{"compound": "Hf2PS2", "space_group": "R-3m", "method": "r²SCAN+rVV10", "ratio of absorption cross-section to particle volume for a small sphere suspended in water at wavelengths of 400 to 700 nm [μm²/μm³]": 16, "ratio of absorption cross-section to particle volume for a small sphere suspended in water at wavelengths of 700 to 1350 nm [μm²/μm³]": 8.1}
{"compound": "AuAgSr", "space_group": "Pnma, no. 62", "method": "DFT-r2SCAN", "formation energy per atom [eV/atom]": -0.58}
{"compound": "CeRb2CsF6", "space_group": "P21/c, no. 14", "method": "r²SCAN+U shifted to the HSE06 gap", "refractive index n (λ → ∞)": 1.44, "clamped-ion dielectric permittivity ε(∞)": 2.07, "index of refraction at 589 nm": 1.45, "birefringence in the long-wavelength limit": 0.006, "birefringence at 589 nm": 0.006, "Abbe no.": 79}
{"compound": "Ru4Sr4O11", "space_group": "P1, no. 1", "method": "DFT-r2SCAN", "Bader volume averaged over Sr sites [Å³]": 15.7, "Bader volume averaged over Ru sites [Å³]": 12.5, "Bader volume averaged over O sites [Å³]": 11.8}
{"compound": "C18H28N2Si2", "space_group": "P-1, no. 2", "method": "r²SCAN+rVV10 shifted to the HSE06 gap", "direct absorption edge (α = 1 μm⁻¹) [eV]": 3.86, "calculated absorption onset relative to the band gap [eV]": 0.01, "direct absorption edge (α = 10 μm⁻¹) [eV]": 3.86, "absorption coefficient at 589 nm from direct transitions [per μm]": 0.00, "limiting efficiency of a 0.5-micrometre-thick solar cell based on the direct absorption spectrum [%]": 0.2}
{"compound": "ZnLa3O6", "space_group": "Cmc21, no. 36", "method": "DFT-r2SCAN", "La 5d PDOS per atom integrated over occupied states": 1.1, "EF-referenced center of mass of the occupied La 5d partial DOS [eV]": -1.92, "La 4f PDOS per atom integrated over occupied states": 0.2, "EF-referenced center of mass of the occupied La 4f partial DOS [eV]": -1.01, "Zn 3d PDOS per atom integrated over occupied states": 9.9, "EF-referenced center of mass of the occupied Zn 3d partial DOS [eV]": -4.91}
{"compound": "AuPt2PdBa8", "space_group": "P2/m, no. 10", "method": "DFT-r2SCAN", "density of states at the Fermi level with spin-orbit coupling [per eV per atom]": 0.46}
{"compound": "Sc2RuCuGa4", "space_group": "Amm2", "method": "DFT-r2SCAN", "Im ε_inter at ħω = 0.5 eV": 50, "Im ε_inter at ħω = 0.75 eV": 36, "Im ε_inter at ħω = 1 eV": 26, "Im ε_inter at ħω = 1.25 eV": 29, "Im ε_inter at ħω = 1.5 eV": 23, "Im ε_inter at ħω = 2 eV": 21}
{"compound": "KSb2F7", "space_group": "P21/c, no. 14", "method": "r²SCAN+rVV10", "Bader volume averaged over K sites [Å³]": 18.4, "Bader volume averaged over Sb sites [Å³]": 18.2, "Bader volume averaged over F sites [Å³]": 14.9}
{"compound": "Zr4Ge3Si", "space_group": "Pm", "method": "DFT-r2SCAN", "ratio of absorption cross-section to particle volume for a small sphere suspended in water at wavelengths of 400 to 700 nm [μm²/μm³]": 14, "ratio of absorption cross-section to particle volume for a small sphere suspended in water at wavelengths of 700 to 1350 nm [μm²/μm³]": 5.2}
{"compound": "CsRbGd2Te4", "space_group": "P-6m2", "method": "r²SCAN+rVV10", "effective mass of electrons [m₀]": 0.60}
{"compound": "FeLiAs2O7", "space_group": "C2, no. 5", "method": "r²SCAN+U shifted to the HSE06 gap", "direct absorption edge (α = 1 μm⁻¹) [eV]": 4.32, "calculated absorption onset relative to the band gap [eV]": 0.02, "direct absorption edge (α = 10 μm⁻¹) [eV]": 4.44, "absorption coefficient at 589 nm from direct transitions [per μm]": 0.00, "limiting efficiency of a 0.5-micrometre-thick solar cell based on the direct absorption spectrum [%]": 0.0}